With DFT (r2SCAN), we obtain for NaCoGeO4 in Imma an atomic volume of 10 Å3/atom.
With r²SCAN+U, we obtain for rhombohedral MnSr4O5 in No. 166 a theoretical min. direct gap of 0.44 eV.